Calculations on the Al5Ni (10-10) surface in P-3m1 (thickness t = 9.8 Å) with r2SCAN yield a work function of 4.09 eV.

With r2SCAN, we obtain for neutral Bi on the Ni site (site 3 of 3) in Bi8Ni3Y4 in P-4m2 (30-atom supercell) a mean outward shift of the defect site's first shell of neighbours of 0.433 Å and a largest shift of a host atom of 0.474 Å.

With r2SCAN+rVV10, we obtain for a neutral Sc interstitial in Sc2Br2Cl in C2/m (30-atom cell, from the pure elements) a formation energy of 0.97 eV.

Calculations on EuGe2Mg2 in Fmmm with BEEF-vdW yield a density of states within about 0.4 eV of the Fermi level of 0.989 states/eV per atom, a spin polarisation near the Fermi level of 66.88 % and a largest spin moment on one atom of 6.618 μB.

Calculations on substitutional vanadium on the Nb site in C3Mo2NbW3 in P3m1 (sublattice concentration 1/4) with r2SCAN+rVV10 yield a substitution energy of 0.07 eV.

Calculations on a sheet of gray As in R-3m (2L) with rVV10 yield a hole mass (harmonic mean over directions) of 0.699 m_e.

Calculations on substitutional Ga on the Ni site (next to 4 Fe, 2 Ni and 6 Pt) in Co2Fe3Ni4Pt3 in Pmm2 (sublattice concentration 1/16) with r2SCAN yield a substitution energy of -0.41 eV.

With HSE06, we obtain for Pd3Pt4 in Immm a theoretical band gap of 0.00 eV.

With PBEsol, we obtain for substitutional Ge on the Mo site (site 2 of 2) in beta′-MoO3 (sublattice concentration 1/8) (remark: doubtful: the moment doesn't fit the electron count, so bands are partly filled on this k-mesh) a net spin moment of the cell of 1.778 μB and a largest spin moment on one atom of 0.475 μB.

With PET-OMat-S (machine-learned potential), we obtain for Na substituting for Mn (next to 4 Co and 4 Mn) in Mn2CoAl in F-43m (1 in 16) a substitution energy of 3.70 eV.

With PBEsol, we obtain for substitutional Si on the O site in cubic CeO2 (sublattice concentration 1/32) a net spin moment of the cell of 4 μB and a largest spin moment on one atom of 0.282 μB.

Calculations on substitutional H on the N site in theta-NTa in P-6m2 (doped with 5.56% hydrogen) with AM05 yield a density of states within about 0.4 eV of the Fermi level of 0.227 states/eV per atom.